Computed values

Al₄PtRh₂ (Cmmm, no. 65) / PBEsol / bulk modulus: 176 GPa
CsF₆SnTl (P312, no. 149) / PBEsol / bulk modulus: 16 GPa
AgCu₄Sr (R3m, no. 160) / PBEsol / bulk modulus: 76 GPa
Ba4O3 (P-43m) / PBEsol / bulk modulus: 35 GPa
MoPt₁₀W (C2/m, no. 12) / PBEsol / bulk modulus: 291 GPa
BaInLiSb₂ (I-4m2, no. 119) / PBEsol / bulk modulus: 38 GPa
AlY₂Zn (P4/mmm, no. 123) / HSE12s / bulk modulus: 63 GPa
Al₃In₂P₅ (Imm2, no. 44) / PET-MAD-S 1.6 (machine-learned potential) / bulk modulus: 73 GPa
Au₃VY₂ (R-3m, no. 166) / PET-OMat-S (machine-learned potential) / bulk modulus: 84 GPa
LiZn2ScO4 (I-42m) / PBEsol / bulk modulus: 107 GPa
Pd₃S₅Se (P3m1, no. 156) / rVV10 / bulk modulus: 59 GPa
AlMgScY (F-43m, no. 216) / r2SCAN / bulk modulus: 62 GPa
Al₄HfNi₅ (P4/mmm, no. 123) / PBEsol / bulk modulus: 169 GPa
Hf₂S₆Sn (C2/m, no. 12) / SevenNet-l3i5+D3(BJ) (machine-learned potential) / bulk modulus: 43 GPa
Zr4PbGe (Imma) / PET-OMat-S (machine-learned potential) / bulk modulus: 104 GPa
LuO₂SSc (P4mm, no. 99) / PET-OMat-S (machine-learned potential) / bulk modulus: 100 GPa
Ca₄Co (Pm-3m, no. 221) / HSE06 / bulk modulus: 26 GPa
As₂CuGa₃Te₂ (P-4m2, no. 115) / PBEsol / bulk modulus: 61 GPa
hexagonal close-packed iridium / PBEsol / bulk modulus: 384 GPa [lab value: Ir (fcc, Fm-3m): bulk modulus 355 GPa (300 K)]
As₃B₄P (P-43m, no. 215) / PBEsol / bulk modulus: 148 GPa
LiNaRb₂Te₂ (P-4m2, no. 115) / PET-OMat-S (machine-learned potential) / bulk modulus: 17 GPa
Mn₃Ta₂Ti (P4/mmm, no. 123) / PBEsol / bulk modulus: 234 GPa
AgAsLi₂S₄ (I-42m, no. 121) / PET-OMat-S (machine-learned potential) / bulk modulus: 36 GPa
Ca2PtO4 (Cmmm) / PBEsol / bulk modulus: 104 GPa
Po₃Se₈Te (P2/m, no. 10) / vdW-DF2 / bulk modulus: 23 GPa
AlAs₂GaIn₂Sb₂ (P1, no. 1) / PBEsol / bulk modulus: 54 GPa
AuLa₃Zn₂ (P4/mmm, no. 123) / PBEsol / bulk modulus: 59 GPa
AsN₂NbTa₂ (Amm2, no. 38) / PBEsol / bulk modulus: 273 GPa
Ag₂CaS₂Se₂Si (C2, no. 5) / HISS / bulk modulus: 38 GPa
O₆PbSnTi₂ (I4mm, no. 107) / PET-OMAD-S+D3(BJ) (machine-learned potential) (remark: doubtful: it relaxed to a cell whose proportions differ from the given one's by over 8%) / bulk modulus: 108 GPa
MoS₄Sn (Cm, no. 8) / rVV10 / bulk modulus: 36 GPa
TaTi₅ (P-1, no. 2) / EAM (force field) / bulk modulus: 119 GPa